Simulation summary

an isolated pair of neutral Na and Ge atoms, lowest electronic state found, relative to the separate atoms by scalar-relativistic MP2 (remark: not checked against measurements) → interatomic potential energy U(r) at r = 0.15 Å 11674.0 eV, interatomic potential energy U(r) at r = 0.2 Å 6740.3 eV, interatomic potential energy U(r) at r = 0.25 Å 4298.4 eV, interatomic potential energy U(r) at r = 0.3 Å 2816.5 eV, interatomic potential energy U(r) at r = 0.35 Å 1908.8 eV, interatomic potential energy U(r) at r = 0.4 Å 1334.9 eV
isolated neutral P–Pd atom pair, lowest electronic state found, relative to the separate atoms by scalar-relativistic MP2 (remark: not checked against measurements) → interatomic potential energy U(r) at r = 0.6 Å 728.3 eV, interatomic potential energy U(r) at r = 0.7 Å 443.6 eV, interatomic potential energy U(r) at r = 0.8 Å 275.8 eV, interatomic potential energy U(r) at r = 0.9 Å 166.1 eV, interatomic potential energy U(r) at r = 1 Å 99.39 eV, interatomic potential energy U(r) at r = 1.1 Å 59.73 eV
isolated neutral Al–Xe atom pair, lowest electronic state found, relative to the separate atoms by scalar-relativistic Hartree-Fock (remark: not checked against measurements) → interatomic potential energy U(r) at r = 0.25 Å 7490.0 eV, interatomic potential energy U(r) at r = 0.3 Å 5002.1 eV, interatomic potential energy U(r) at r = 0.35 Å 3466.8 eV, interatomic potential energy U(r) at r = 0.4 Å 2449.6 eV, interatomic potential energy U(r) at r = 0.45 Å 1778.8 eV, interatomic potential energy U(r) at r = 0.5 Å 1330.7 eV
isolated neutral N–Tl atom pair, lowest electronic state found, relative to the separate atoms by scalar-relativistic CCSD(T) (remark: not checked against measurements; lacks spin-orbit coupling, which matters here) → interatomic potential energy U(r) at r = 0.8 Å 172.7 eV, interatomic potential energy U(r) at r = 0.9 Å 105.5 eV, interatomic potential energy U(r) at r = 1 Å 65.18 eV, interatomic potential energy U(r) at r = 1.1 Å 40.11 eV, interatomic potential energy U(r) at r = 1.2 Å 24.32 eV, interatomic potential energy U(r) at r = 1.3 Å 14.37 eV
isolated neutral Cu–As atom pair, lowest electronic state found, relative to the separate atoms by scalar-relativistic ωB97M-V (remark: not checked against measurements) → interatomic potential energy U(r) at r = 2 Å -1.703 eV
isolated neutral V–Fe atom pair, lowest electronic state found, relative to the separate atoms by scalar-relativistic Hartree-Fock (remark: not checked against measurements) → interatomic potential energy U(r) at r = 0.5 Å 1067.8 eV, interatomic potential energy U(r) at r = 0.6 Å 535.4 eV, interatomic potential energy U(r) at r = 0.7 Å 284.2 eV, interatomic potential energy U(r) at r = 0.8 Å 160.9 eV, interatomic potential energy U(r) at r = 0.9 Å 96.29 eV, interatomic potential energy U(r) at r = 1 Å 59.81 eV
isolated neutral Ne–As atom pair, lowest electronic state found, relative to the separate atoms by scalar-relativistic Hartree-Fock (remark: not checked against measurements) → interatomic potential energy U(r) at r = 2.8 Å 0.211 eV, interatomic potential energy U(r) at r = 3 Å 0.115 eV, interatomic potential energy U(r) at r = 3.25 Å 0.053 eV
isolated neutral La–W atom pair, lowest electronic state found, relative to the separate atoms by scalar-relativistic ωB97M-V (remark: not checked against measurements) → interatomic potential energy U(r) at r = 0.4 Å 8750.3 eV, interatomic potential energy U(r) at r = 0.45 Å 6053.1 eV, interatomic potential energy U(r) at r = 0.5 Å 4337.6 eV, interatomic potential energy U(r) at r = 0.6 Å 2378.1 eV, interatomic potential energy U(r) at r = 0.7 Å 1359.2 eV, interatomic potential energy U(r) at r = 0.8 Å 804.2 eV
isolated neutral He–Y atom pair, lowest electronic state found, relative to the separate atoms by scalar-relativistic MP2 (remark: not checked against measurements) → interatomic potential energy U(r) at r = 0.3 Å 705.8 eV, interatomic potential energy U(r) at r = 0.35 Å 511.1 eV, interatomic potential energy U(r) at r = 0.4 Å 377.8 eV, interatomic potential energy U(r) at r = 0.45 Å 281.9 eV, interatomic potential energy U(r) at r = 0.5 Å 212.4 eV, interatomic potential energy U(r) at r = 0.6 Å 125.1 eV
isolated neutral Ar–Ca atom pair, lowest electronic state found, relative to the separate atoms by scalar-relativistic r2SCAN (remark: not checked against measurements) → interatomic potential energy U(r) at r = 1.1 Å 65.94 eV, interatomic potential energy U(r) at r = 1.2 Å 47.65 eV, interatomic potential energy U(r) at r = 1.3 Å 34.06 eV, interatomic potential energy U(r) at r = 1.4 Å 24.45 eV, interatomic potential energy U(r) at r = 1.5 Å 17.49 eV, interatomic potential energy U(r) at r = 1.6 Å 12.42 eV
isolated neutral Si–Sn atom pair, lowest electronic state found, relative to the separate atoms by scalar-relativistic MP2 (remark: not checked against measurements) → interatomic potential energy U(r) at r = 2.2 Å -2.252 eV
isolated neutral Li–Sr atom pair, lowest electronic state found, relative to the separate atoms by scalar-relativistic PBE0 (remark: not checked against measurements) → interatomic potential energy U(r) at r = 1.4 Å 9.312 eV, interatomic potential energy U(r) at r = 1.5 Å 6.963 eV, interatomic potential energy U(r) at r = 1.6 Å 5.350 eV, interatomic potential energy U(r) at r = 1.8 Å 3.383 eV, interatomic potential energy U(r) at r = 2 Å 2.235 eV, interatomic potential energy U(r) at r = 2.2 Å 1.462 eV
isolated neutral P–Sn atom pair, lowest electronic state found, relative to the separate atoms by scalar-relativistic MP2 (remark: not checked against measurements) → interatomic potential energy U(r) at r = 0.25 Å 8006.9 eV, interatomic potential energy U(r) at r = 0.3 Å 5342.6 eV, interatomic potential energy U(r) at r = 0.35 Å 3699.1 eV, interatomic potential energy U(r) at r = 0.4 Å 2598.2 eV, interatomic potential energy U(r) at r = 0.45 Å 1874.7 eV, interatomic potential energy U(r) at r = 0.5 Å 1388.5 eV
isolated neutral Ta–Re atom pair, lowest electronic state found, relative to the separate atoms by scalar-relativistic ωB97M-V (remark: not checked against measurements) → interatomic potential energy U(r) at r = 0.45 Å 7239.7 eV, interatomic potential energy U(r) at r = 0.5 Å 5085.7 eV, interatomic potential energy U(r) at r = 0.6 Å 2571.3 eV, interatomic potential energy U(r) at r = 0.7 Å 1382.7 eV, interatomic potential energy U(r) at r = 0.8 Å 778.4 eV, interatomic potential energy U(r) at r = 0.9 Å 449.2 eV
isolated neutral K–Zn atom pair, lowest electronic state found, relative to the separate atoms by scalar-relativistic ωB97M-V (remark: not checked against measurements) → interatomic potential energy U(r) at r = 1.8 Å 5.862 eV, interatomic potential energy U(r) at r = 2 Å 3.571 eV, interatomic potential energy U(r) at r = 2.2 Å 2.244 eV, interatomic potential energy U(r) at r = 2.4 Å 1.322 eV, interatomic potential energy U(r) at r = 2.6 Å 0.741 eV, interatomic potential energy U(r) at r = 2.8 Å 0.385 eV
isolated neutral S–Os atom pair, lowest electronic state found, relative to the separate atoms by scalar-relativistic ωB97M-V (remark: not checked against measurements; lacks spin-orbit coupling, which matters here) → interatomic potential energy U(r) at r = 1 Å 124.6 eV, interatomic potential energy U(r) at r = 1.1 Å 76.77 eV, interatomic potential energy U(r) at r = 1.2 Å 46.12 eV, interatomic potential energy U(r) at r = 1.3 Å 26.82 eV, interatomic potential energy U(r) at r = 1.4 Å 14.58 eV, interatomic potential energy U(r) at r = 1.5 Å 6.840 eV
isolated neutral Li–Ne atom pair, lowest electronic state found, relative to the separate atoms by scalar-relativistic Hartree-Fock (remark: not checked against measurements) → interatomic potential energy U(r) at r = 2 Å 0.273 eV, interatomic potential energy U(r) at r = 2.2 Å 0.220 eV, interatomic potential energy U(r) at r = 2.4 Å 0.180 eV, interatomic potential energy U(r) at r = 2.6 Å 0.144 eV, interatomic potential energy U(r) at r = 2.8 Å 0.112 eV
isolated neutral Ca–Pb atom pair, lowest electronic state found, relative to the separate atoms by scalar-relativistic r2SCAN (remark: not checked against measurements; lacks spin-orbit coupling, which matters here) → interatomic potential energy U(r) at r = 1 Å 192.7 eV, interatomic potential energy U(r) at r = 1.1 Å 130.2 eV, interatomic potential energy U(r) at r = 1.2 Å 89.13 eV, interatomic potential energy U(r) at r = 1.3 Å 61.39 eV, interatomic potential energy U(r) at r = 1.4 Å 42.39 eV, interatomic potential energy U(r) at r = 1.5 Å 29.30 eV
isolated neutral Ga–Os atom pair, lowest electronic state found, relative to the separate atoms by scalar-relativistic MP2 (remark: not checked against measurements; lacks spin-orbit coupling, which matters here) → interatomic potential energy U(r) at r = 1 Å 174.2 eV, interatomic potential energy U(r) at r = 1.1 Å 108.8 eV, interatomic potential energy U(r) at r = 1.2 Å 68.63 eV, interatomic potential energy U(r) at r = 1.5 Å 16.29 eV, interatomic potential energy U(r) at r = 1.6 Å 9.549 eV, interatomic potential energy U(r) at r = 1.8 Å 1.897 eV
isolated neutral P–Bi atom pair, lowest electronic state found, relative to the separate atoms by scalar-relativistic PBE0 (remark: not checked against measurements) → interatomic potential energy U(r) at r = 0.3 Å 7381.9 eV, interatomic potential energy U(r) at r = 0.35 Å 4997.4 eV, interatomic potential energy U(r) at r = 0.4 Å 3492.5 eV, interatomic potential energy U(r) at r = 0.45 Å 2495.6 eV, interatomic potential energy U(r) at r = 0.5 Å 1825.8 eV, interatomic potential energy U(r) at r = 0.6 Å 1043.4 eV
isolated neutral Ga–Sb atom pair, lowest electronic state found, relative to the separate atoms by scalar-relativistic Hartree-Fock (remark: not checked against measurements) → interatomic potential energy U(r) at r = 2.2 Å 0.623 eV, interatomic potential energy U(r) at r = 2.4 Å -0.072 eV
isolated neutral H–H diatomic system, lowest electronic state found, relative to the separate atoms by scalar-relativistic LDA (remark: not checked against measurements) → interatomic potential energy U(r) at r = 0.05 Å 237.7 eV, interatomic potential energy U(r) at r = 0.07 Å 156.0 eV, interatomic potential energy U(r) at r = 0.1 Å 95.37 eV, interatomic potential energy U(r) at r = 0.125 Å 67.62 eV, interatomic potential energy U(r) at r = 0.15 Å 49.54 eV, interatomic potential energy U(r) at r = 0.2 Å 27.88 eV
an isolated pair of neutral Ir and Au atoms, lowest electronic state found, relative to the separate atoms by scalar-relativistic r2SCAN (remark: not checked against measurements) → interatomic potential energy U(r) at r = 0.45 Å 7967.8 eV, interatomic potential energy U(r) at r = 0.5 Å 5534.0 eV, interatomic potential energy U(r) at r = 0.6 Å 2847.1 eV, interatomic potential energy U(r) at r = 0.7 Å 1580.7 eV, interatomic potential energy U(r) at r = 0.8 Å 914.5 eV, interatomic potential energy U(r) at r = 0.9 Å 544.7 eV
isolated neutral Mo–Sn atom pair, lowest electronic state found, relative to the separate atoms by scalar-relativistic PBE0 (remark: not checked against measurements) → interatomic potential energy U(r) at r = 2.4 Å -1.018 eV
isolated neutral Fe–Re atom pair, lowest electronic state found, relative to the separate atoms by scalar-relativistic Hartree-Fock (remark: not checked against measurements; lacks spin-orbit coupling, which matters here) → interatomic potential energy U(r) at r = 1 Å 136.6 eV, interatomic potential energy U(r) at r = 1.1 Å 83.61 eV, interatomic potential energy U(r) at r = 1.2 Å 52.69 eV, interatomic potential energy U(r) at r = 1.3 Å 34.63 eV, interatomic potential energy U(r) at r = 1.4 Å 24.11 eV, interatomic potential energy U(r) at r = 1.5 Å 17.64 eV
isolated neutral Si–Ta atom pair, lowest electronic state found, relative to the separate atoms by scalar-relativistic PBE0 (remark: not checked against measurements) → interatomic potential energy U(r) at r = 0.6 Å 791.2 eV, interatomic potential energy U(r) at r = 0.7 Å 464.6 eV, interatomic potential energy U(r) at r = 0.8 Å 289.8 eV
isolated neutral C–Al atom pair, lowest electronic state found, relative to the separate atoms by scalar-relativistic Hartree-Fock (remark: not checked against measurements) → interatomic potential energy U(r) at r = 0.3 Å 871.7 eV, interatomic potential energy U(r) at r = 0.35 Å 612.6 eV, interatomic potential energy U(r) at r = 0.4 Å 437.7 eV, interatomic potential energy U(r) at r = 0.45 Å 318.0 eV, interatomic potential energy U(r) at r = 0.5 Å 235.1 eV, interatomic potential energy U(r) at r = 0.6 Å 135.6 eV
isolated neutral O–Na atom pair, lowest electronic state found, relative to the separate atoms by scalar-relativistic PBE0 (remark: not checked against measurements) → interatomic potential energy U(r) at r = 0.7 Å 75.71 eV, interatomic potential energy U(r) at r = 0.8 Å 46.66 eV, interatomic potential energy U(r) at r = 0.9 Å 30.57 eV, interatomic potential energy U(r) at r = 1 Å 20.98 eV, interatomic potential energy U(r) at r = 1.1 Å 14.22 eV, interatomic potential energy U(r) at r = 1.2 Å 8.439 eV
an isolated pair of neutral Cl and Mn atoms, lowest electronic state found, relative to the separate atoms by scalar-relativistic CCSD(T) (remark: not checked against measurements) → interatomic potential energy U(r) at r = 0.2 Å 8145.3 eV, interatomic potential energy U(r) at r = 0.25 Å 5160.9 eV, interatomic potential energy U(r) at r = 0.3 Å 3377.8 eV, interatomic potential energy U(r) at r = 0.35 Å 2298.9 eV, interatomic potential energy U(r) at r = 0.4 Å 1608.6 eV, interatomic potential energy U(r) at r = 0.45 Å 1153.8 eV
isolated neutral Ne–Si atom pair, lowest electronic state found, relative to the separate atoms by scalar-relativistic r2SCAN (remark: not checked against measurements) → interatomic potential energy U(r) at r = 0.1 Å 10474.8 eV, interatomic potential energy U(r) at r = 0.125 Å 7358.1 eV, interatomic potential energy U(r) at r = 0.15 Å 5441.7 eV, interatomic potential energy U(r) at r = 0.2 Å 3254.3 eV, interatomic potential energy U(r) at r = 0.25 Å 2067.2 eV, interatomic potential energy U(r) at r = 0.3 Å 1368.4 eV
an isolated pair of neutral N and V atoms, lowest electronic state found, relative to the separate atoms by scalar-relativistic LDA (remark: not checked against measurements) → interatomic potential energy U(r) at r = 0.1 Å 11609.6 eV, interatomic potential energy U(r) at r = 0.125 Å 8117.3 eV, interatomic potential energy U(r) at r = 0.15 Å 5945.7 eV, interatomic potential energy U(r) at r = 0.2 Å 3444.2 eV, interatomic potential energy U(r) at r = 0.25 Å 2136.6 eV, interatomic potential energy U(r) at r = 0.3 Å 1405.6 eV
isolated neutral Ge–Ge diatomic system, lowest electronic state found, relative to the separate atoms by scalar-relativistic ωB97M-V (remark: not checked against measurements) → interatomic potential energy U(r) at r = 0.25 Å 10404.3 eV, interatomic potential energy U(r) at r = 0.3 Å 6850.8 eV, interatomic potential energy U(r) at r = 0.35 Å 4514.8 eV, interatomic potential energy U(r) at r = 0.4 Å 3101.6 eV, interatomic potential energy U(r) at r = 0.45 Å 2223.8 eV, interatomic potential energy U(r) at r = 0.5 Å 1623.1 eV